{"formula": "ordered ZnTe0.5S0.5", "sg": "Pmc21", "xc": "Stillinger-Weber (force field)", "energy of mixing from ZnS and ZnTe in the P63mc structure [meV/atom]": 32.28}
{"formula": "Zn4TeS3", "sg": "P63mc", "xc": "r2SCANh", "remark": "doubtful: it includes the strain energy of another functional's geometry", "energy of mixing from ZnS and ZnTe in the P63mc structure [meV/atom]": 38.70}